compound & symmetry & case & method & remark & result \\
\hline
W2ReMoSn2 & Cmcm & - & r²SCAN+rVV10 & - & formation energy 0.1 eV/atom \\
Li₂In₂SiS₆ & Cc & neutral Li(Si) center, simulation box of 44 atoms & r2SCAN & - & net spin moment of the cell 1 μB; largest spin moment on one atom 0.198 μB \\
TaSiP & P4/nmm & (100) surface, 10.2 Å film & mBEEF & - & density of states within about 0.2 eV of the Fermi level 0.262 states/eV per atom \\
TiSn₇O₁₆ & C2 & - & PBEsol & - & formation energy -1.9 eV/atom \\
La3ScNi8 & Cm & neutral Ni vacancy (site 1 of 4), 36-atom cell, from the pure elements & PBEsol & - & formation energy 1.5 eV \\
Rb₂CuAuCl₂Br₄ & I4/mmm & - & r2SCAN & - & hole mass (harmonic mean over directions) 0.260 m_e \\
ScInS3 & P21/m & sheet, 1 layer & rVV10 & - & cleavage energy 0.3 J/m2 \\
C14 Nb₂Ni₃Si & - & (101̄0) surface, 12.5 Å thin film & HSE06 & - & work function 4.1 eV \\
Cs₂K₂CdAsP & R3m & - & WC & - & electron effective mass 0.30 m_e \\
CsRb₂In₉ & I4̄m2 & - & r2SCAN & - & energy of mixing from CsIn3 and RbIn3 in the I-4m2 structure 4.267 meV/atom \\
RuCd₂C₆N₆ & P3̄1m & Se(N) center, 1/18 substitution & DD-RSH-CAM & doubtful & computed widest gap near the Fermi level 2.984 eV \\
Zn₂SnGeN₄ & I4̄ & Al(Zn) center (site 1 of 2), 1/8 substitution & r2SCAN & - & substitution energy -1.5 eV \\
HfSn₂GeO₈ & Cm & neutral V(O) center (site 7 of 8), simulation box of 36 atoms & r²SCAN+rVV10 & - & computed widest gap near the Fermi level 1.829 eV; computed gap between filled and empty levels 1.829 eV \\
TaRuB & Pmma & neutral V(B) center (9-fold site), simulation box of 36 atoms & r²SCAN+SOC & - & density of states within about 0.4 eV of the Fermi level 0.415 states/eV per atom \\
LaGa₄Al & Cmcm & - & SevenNet-0 (machine-learned potential) & - & bulk modulus 59 GPa \\
ZrCo₆Ge₆ & Immm & - & r²SCAN+SOC & - & density of states within about 0.4 eV of the Fermi level 0.603 states/eV per atom \\
Cu2HgSiSSe3 & Cm & - & HSE06 & - & lattice constant a 8.016 Å; lattice constant b 8.056 Å; lattice constant c 6.725 Å; density 5.913 g/cm³; mean distance to the nearest neighbour 2.304 Å; β of the conventional cell 126.1 ° \\
TbH₂O₂Cl & P2₁/m & - & HSE03 & not the ground state & magnetic moment 1.0 μB/atom \\
D03 Fe₃Ga & - & As(Fe) center (next to 4 Fe and 4 Ga), 1/24 substitution & PBEsol & - & density of states within about 0.4 eV of the Fermi level 0.887 states/eV per atom; spin polarisation near the Fermi level -27.72 %; largest spin moment on one atom 2.416 μB \\
Ca₂PdZn₇ & P4̄m2 & neutral Bᵢ center, 30-atom supercell, elemental reference states & mBEEF & doubtful: it includes the strain energy of another functional's geometry & formation energy 1.6 eV \\
SrFeCr₂O₈ & P3̄ & N(O) center (1-fold site), 1/24 substitution & PBEsol & - & density of states within about 0.4 eV of the Fermi level 0.224 states/eV per atom; spin polarisation near the Fermi level -97.90 %; net spin moment of the cell 13 μB; largest spin moment on one atom 3.473 μB \\
Y₂BiO₂ & I4/mmm & In(Y) center, 1/10 substitution & WC & doubtful: it includes the strain energy of another functional's geometry & substitution energy 5.1 eV \\
NaCuZr₂F₁₁ & P1̄ & - & r²SCAN+rVV10 & - & largest spin moment on one atom 0.812 μB \\
CaLa₆Te₈ & I4/mmm & neutral Ca(La) center, 30-atom supercell, elemental reference states & r2SCAN & - & formation energy 0.0 eV \\